Y2PdZn16 (R3m) / DFT-r2SCAN / formation enthalpy: -0.33 eV atom⁻¹
CdGa4Sb4S (R3m) / HSE06+D3 / formation enthalpy: -0.29 eV atom⁻¹
C2O3F2 (P212121) / r2SCAN+rVV10 / formation enthalpy: -1.45 eV atom⁻¹
ZnAlAsSe (R3m) / DFT-r2SCAN / formation enthalpy: -0.74 eV atom⁻¹
Sr2PH (R-3m) / r2SCAN+rVV10 / formation enthalpy: -0.97 eV atom⁻¹
CaMgSb (P4/nmm) / DFT-PBEsol / formation enthalpy: -0.63 eV atom⁻¹
Tl3Al13S21 (Cm) / DFT-HSE06 / formation enthalpy: -1.15 eV atom⁻¹
AgP15 (P-1) / r2SCAN+rVV10 / formation enthalpy: -0.01 eV atom⁻¹